DFT results

formula, space group, case, functional, remark, theoretical bandgap [eV], lab value
ordered Ta0.5Nb0.5As0.5P0.5, No. 44, -0.5% (100) biaxial strain, PBEsol, -, 0.00, -
NiBr2 (nickel bromide), -, 2D form, HSE06, -, 3.35, -
InB5As2Sb4, No. 156, -, LDA, -, 0.00, -
CrI2 (chromium(II) iodide), No. 4, "biaxially strained by +4.5% in the (010) plane, cell otherwise fixed", HSE06, -, 2.45, -
TiHfO4, Cmmm, +0.8% biaxial strain in the (001) plane, HSE06, -, 3.69, "TiHfO4 (orthorhombic, Pbcn): optical gap = 3.42 eV (film, as deposited, indirect allowed transition, XPS Hf:Ti 0.48:0.52, optical absorption)"
KSbO3 (potassium metaantimonate), No. 148, [0001]–[11-20] shear strain: +4.5%, PBE, -, 2.66, -
β-silicon nitride, -, +1% (10-10) biaxial strain, PBE0@PBE, -, 6.25, unstrained Si3N4 (amorphous): band gap = 5.0 eV (stoichiometric)
c-zirconia, -, -, GW (G0W0@PBE), -, 4.82, "band gap = 5.8 eV (cubic fluorite, indirect)"
ordered Mg0.5Zn0.5Si0.5Ge0.5O3, No. 146, under uniaxial strain of -0.5% in the [0001] direction, RPBE, -, 3.54, -
RuCu4Al10, R-3m, -, AM05, -, 0.00, -
ZnSiO3 (zinc metasilicate), No. 8, -1% (001) biaxial strain, PBE+D4, -, 1.11, -
MgScGaO4, No. 160, under uniaxial strain of +1% in the [0001] direction, PBE, -, 3.33, -
AlBNP, P-6m2, -2% uniaxial strain along [11-20], PBE, doubtful: the gap is so narrow that the bands may be crossed or inverted, 0.12, -
Ge2PBr, -, 2D form, PBEsol, -, 1.12, -
GeSi3O8, P-4m2, at 6 GPa, HSE06@PBE, -, 6.86, -
Li2TaSbO6, No. 83, under 3 GPa, HSE06@PBE, -, 3.47, -
K5NaTe3, No. 189, -, HSE03, -, 1.61, -
ordered AgInI0.5Cl0.5Br, No. 99, -, PBE, -, 1.11, -
Ba2AgAuBi2, No. 187, under uniaxial strain of -2% in the [0001] direction, PW91, -, 0.00, -
Rb6SbPTe8, No. 38, -, optB88-vdW, -, 0.39, -
TiNBr (titanium nitride bromide), No. 65, under 6 GPa, PBEsol, -, 0.00, -
ordered Sn0.5Ge0.5Te, -, 2D form, LDA, -, 0.63, -
NaMnO2 (sodium manganese dioxide), No. 2, under uniaxial strain of -0.5% in the [001] direction, HSE03, -, 3.75, -
Sr4SbNbS8, No. 12, at the lattice parameters of Ba4SbNbS8, vdW-DF-C09, -, 0.00, -
TiMo3Se8, Imm2, -, rev-vdW-DF2, -, 0.00, -
Ag2CuAl, No. 123, under 4 GPa, rSCAN, -, 0.00, -
wurtzite gallium arsenide, -, under uniaxial strain of -2.4% in the [1-100] direction, LDA, -, 0.40, unstrained GaAs (phase not stated): band gap = 1.43 eV (E0 gap)
InAlO3, No. 8, -, r2SCAN, -, 2.71, -
orthorhombic TiNiSi, -, -, r2SCAN, -, 0.00, -
GaBP2, P3m1, "+1.6% biaxial strain in the (0001) plane, other dimensions held", GLLB-SC, -, 0.94, -
double perovskite cesium sodium scandium chloride, No. 225, -, vdW-DF2, -, 3.60, -
Y2LuScO6, P3m1, P3m1 order with 30% unlike pairs, PBE, -, 3.41, -